Computed values

r2SCAN+rVV10 predicts that Zr substituting for Ti in Tl3TiOF5 [P1] (1 in 4) has a theoretical widest gap in the density of states around EF of 3.748 eV and a theoretical ε(lowest unoccupied) − ε(highest occupied) of 3.748 eV.
HSE06+D3(BJ) gives Se substituting for S (site 2 of 8) in ZrTi2SnS8 [P3m1] (1 in 24) a theoretical widest gap in the density of states around EF of 1.101 eV and a theoretical ε(lowest unoccupied) − ε(highest occupied) of 1.101 eV.